Simulation summary

tetragonal Pd<sub>3</sub>CuGa<sub>2</sub>(110) (space group P4/mmm), 8.8 Å slab
functional: hybrid DFT (HSE06)
computed band gap: 0.00 eV

cubic TaMn(110) (space group Pm-3m), 10.7 Å slab
functional: hybrid DFT (HSE06)
computed band gap: 0.00 eV

In10Sn4Bi (space group I4/m)
functional: hybrid DFT (HSE06)
computed band gap: 0.00 eV

orthorhombic La<sub>2</sub>PtCuGe<sub>4</sub>(010) (space group Amm2), 10.9 Å slab
functional: hybrid DFT (HSE06)
computed band gap: 0.00 eV

tetragonal RhPt<sub>2</sub>Al<sub>3</sub> (space group P4/mmm)
functional: DFT (PBEsol)
computed band gap: 0.00 eV

orthorhombic CoAgAl<sub>2</sub> (space group Cmme)
functional: DFT (r2SCAN)
computed band gap: 0.00 eV

tetragonal ordered AlP<sub>0.4</sub>Sb<sub>0.6</sub> (space group I-4m2)
functional: hybrid DFT (HSE06)
computed band gap: 1.31 eV

hexagonal YbHg<sub>2</sub>(10-11) (space group P6/mmm), 10.6 Å slab
functional: HSE03
computed band gap: 0.00 eV

hexagonal TaNi<sub>3</sub>(0001) (space group P6<sub>3</sub>/mmc), 8.5 Å slab
functional: LDA (VWN)
computed band gap: 0.00 eV

Pd2AuSn4 (space group C2/m)
functional: DFT (PBEsol)
computed band gap: 0.00 eV

Ga2SSe2 (space group Cm)
functional: hybrid DFT (HSE06)
computed band gap: 1.64 eV

orthorhombic NiSbAs(110) (space group Pmn2<sub>1</sub>), 8.9 Å slab
functional: DFT (PBEsol)
computed band gap: 0.00 eV